Calculated properties

| formula | space group | case | theory | remark | result | lab value |
|---|---|---|---|---|---|---|
| BaMgAu₂Ga | I4̄m2, No. 119 | - | r²SCAN | - | ρ0λ along c 30.89 10⁻¹⁶ Ω m² | - |
| AuCu₅ | P4/mmm, No. 123 | - | GGA-PBEsol | - | ρ0λ along c 7.858 10⁻¹⁶ Ω m² | - |
| TiClI₃ | P6₃mc, No. 186 | at 6 GPa | r2SCAN+D3(BJ) | - | calculated band gap 1.46 eV | - |
| rhombohedral LaAlO₃ | - | +1.5% shear deformation between [11̄00] and [112̄0] | PBEsol+D3(BJ) | - | elastic strain energy 0.553 meV/atom; shearing stress 1.406 GPa | - |
| GaAl₂P₂Sb | I4̄m2, No. 119 | +3% (001) biaxial strain, out-of-plane dimension fixed | r²SCAN | - | elastic strain energy 20.53 meV/atom; average in-plane stress (tensile positive) 4.487 GPa | - |
| PbBrI | R3̄m, No. 166 | - | rVV10 | - | calculated lowest direct band-gap energy E_dir 1.871 eV | - |
| CsLaHgBr₆ | P312, No. 149 | at 1 GPa | DFT-LDA | - | average ε∞ 3.609; orientationally averaged refractive index in the long-wavelength limit 1.900; extraordinary minus ordinary refractive index -0.135 | - |
| IrPt₃ | Pm3̄m, No. 221 | - | GGA-PBEsol | - | e-ph coupling constant 0.442; mean free path of electrons at room temperature 5.790 nm | - |
| Mo₅RhAl₂ | P4̄m2, No. 115 | - | r2SCAN-L | - | electronic density of states near the Fermi level (within about 0.2 eV) 0.751 states/eV per atom | - |
| BaClBr | R-3m | - | DD-RSH-CAM | - | calculated lowest direct band-gap energy E_dir 8.011 eV | - |
| wurtzite ZnO | P6₃mc, No. 186 | biaxially strained by +0.8% in the (112̄0) plane | GGA-PBEsol | - | calculated lowest direct band-gap energy E_dir 0.679 eV | unstrained ZnO (P63mc): band gap 3.2 eV (300 K) |
| LuSc₃S₄F₄ | I4mm, No. 107 | +2.25% (110) biaxial strain, out-of-plane dimension fixed | GGA-PBEsol | doubtful | average ε∞ 7.981; orientationally averaged refractive index in the long-wavelength limit 2.825 | - |